| formula | space group | case | theory | remark | result |
|---|---|---|---|---|---|
| MgY4Zn2Al | R-3m | (10-10) surface, 5.9 Å film | r2SCAN meta-GGA | - | density of states within about 0.2 eV of the Fermi level 1.013 states/eV per atom |
| MgTi2Mo | P4/mmm | - | DFT-LDA | - | density of states within about 0.2 eV of the Fermi level 1.091 states/eV per atom; mean Fermi velocity 2.534 10⁵ m/s |
| NiAl4 | I4/mmm | (110) surface, 5.9 Å thick film | HISS | doubtful | density of states within about 0.2 eV of the Fermi level 0.366 states/eV per atom |
| La2NiAl4Ge2 | I4/mmm | - | r2SCAN meta-GGA | - | density of states within about 0.2 eV of the Fermi level 0.507 states/eV per atom |
| AuAg4In | P3m1 | (11-20) surface, 4.4 Å film | HSEsol | doubtful | density of states within about 0.2 eV of the Fermi level 0.298 states/eV per atom |
| WTiC2 | P31m | (10-10) surface, 14.8 Å thick film | DFT (PBEsol) | - | density of states within about 0.2 eV of the Fermi level 0.448 states/eV per atom |
| Sc3Ga | Pm-3m | (311) surface, 7.8 Å thick film | DFT (PBEsol) | - | density of states within about 0.2 eV of the Fermi level 1.569 states/eV per atom |
| TiSi2-type TiGe2 | - | (001) surface, 4.4 Å thick film | r2SCAN+rVV10 | - | density of states within about 0.2 eV of the Fermi level 0.588 states/eV per atom |
| Sc3RhAl3Si2 | P-62m | (10-10) surface, 11.4 Å thick film | r2SCAN+rVV10 | - | density of states within about 0.2 eV of the Fermi level 0.400 states/eV per atom |
| NpTe | Fm-3m | - | OFR2 | - | density of states within about 0.2 eV of the Fermi level 2.404 states/eV per atom; mean Fermi velocity 1.288 10⁵ m/s; spin polarisation near the Fermi level 78.79 %; largest spin moment on one atom 4.068 μB |
| Cu4Al | P-3m1 | (0001) surface, 20.3 Å thick film | vdW-DF3-opt1 | - | density of states within about 0.2 eV of the Fermi level 0.371 states/eV per atom |
| MnCoTe2 | P-4m2 | - | rVV10+SOC | doubtful | density of states within about 0.2 eV of the Fermi level 0.828 states/eV per atom; largest spin moment on one atom 3.021 μB; largest orbital moment on one atom, in size 0.093 μB |
| MgPdAu6 | Fmmm | (110) surface, 7.0 Å thick film | r2SCAN meta-GGA | - | density of states within about 0.2 eV of the Fermi level 0.363 states/eV per atom |
| Cs2WBr6 | Fm-3m | (111) surface, 12.2 Å thick film | LDA+SOC | - | density of states within about 0.2 eV of the Fermi level 1.084 states/eV per atom |
| La3ZnN | R-3c | - | r2SCAN meta-GGA | - | density of states within about 0.2 eV of the Fermi level 0.422 states/eV per atom |
| Y3RhPd2In2Sn | Amm2 | (010) surface, 6.6 Å thick film | HSE06 hybrid DFT | - | density of states within about 0.2 eV of the Fermi level 0.441 states/eV per atom |
| Ba3Ag2Zn4 | C2/m | - | BEEF-vdW | - | density of states within about 0.2 eV of the Fermi level 0.667 states/eV per atom |
| MnFe3Ni2 | C2/m | (001) surface, 10.4 Å thick film | r2SCAN meta-GGA | - | density of states within about 0.2 eV of the Fermi level 0.753 states/eV per atom; spin polarisation near the Fermi level -53.63 %; largest spin moment on one atom 3.845 μB |
| Y3PtAl3Ge2 | P-62m | (10-10) surface, 6.0 Å thick film | HSE06 hybrid DFT | - | density of states within about 0.2 eV of the Fermi level 0.252 states/eV per atom |
| AuAg5Zn6 | C2/m | (100) surface, 13.5 Å thick film | r2SCAN meta-GGA | - | density of states within about 0.2 eV of the Fermi level 0.286 states/eV per atom |
| Hf5Pd3 | P4/mmm | (110) surface, 9.1 Å thick film | MVS | - | density of states within about 0.2 eV of the Fermi level 0.727 states/eV per atom |
| Ti2ZnN | Cmcm | - | DFT (PBEsol) | - | density of states within about 0.2 eV of the Fermi level 0.590 states/eV per atom |
| La3Al2Sn2 | Immm | - | r2SCAN+SOC | - | density of states within about 0.2 eV of the Fermi level 0.872 states/eV per atom |
| MoNi2Si2 | P4/mbm | - | DFT (PBEsol) | - | density of states within about 0.2 eV of the Fermi level 0.154 states/eV per atom; shear modulus (Hill average) 119.4 GPa; Young's modulus (Hill average) 305.7 GPa; elastic constant C11 420.9 GPa; elastic constant C12 141.7 GPa; elastic constant C13 142.5 GPa |
| Ta3NbMn2 | P4/mmm | - | r2SCAN meta-GGA | - | density of states within about 0.2 eV of the Fermi level 0.494 states/eV per atom |
| Ru4Rh3 | P63/m | (0001) surface, 4.3 Å thick film | DFT (PBEsol) | - | density of states within about 0.2 eV of the Fermi level 1.438 states/eV per atom |
| Sc5C | R-3m | - | GAM | - | density of states within about 0.2 eV of the Fermi level 1.444 states/eV per atom |
| UAs | Pm-3m | (110) surface, 7.3 Å film | HSEsol | - | density of states within about 0.2 eV of the Fermi level 0.364 states/eV per atom; spin polarisation near the Fermi level 64.40 % |
| Fe4Pd4Ni | I4/mmm | (001) surface, 3.6 Å thick film | r2SCAN+rVV10 | doubtful | density of states within about 0.2 eV of the Fermi level 0.808 states/eV per atom; spin polarisation near the Fermi level -59.35 % |
| TaVMo | P4/nmm | - | DFT (PBEsol) | - | density of states within about 0.2 eV of the Fermi level 1.048 states/eV per atom |
| LiPdH | P4/mmm | (110) surface, 9.7 Å film | HSE06 hybrid DFT | - | density of states within about 0.2 eV of the Fermi level 0.107 states/eV per atom |
| IrPt | R-3m | (10-11) surface, 9.5 Å thick film | MGGAC | - | density of states within about 0.2 eV of the Fermi level 1.262 states/eV per atom |